Simulation summary

formula, symmetry, system, theory, result
CaMnSi2O6, "C2/c, No. 15", "double counting: following, bands: pbesol, kelvin: 600", "PBEsol+DMFT at 600 K, paramagnetic", paramagnet's largest lasting local moment along one axis by DMFT 4.85 μB; largest instantaneous local moment along one axis by DMFT 4.87 μB
magnesium beryllium hydride MgBe2H6, "C2/c, No. 15", (111) face, r2SCAN, surface energy 0.39 J/m2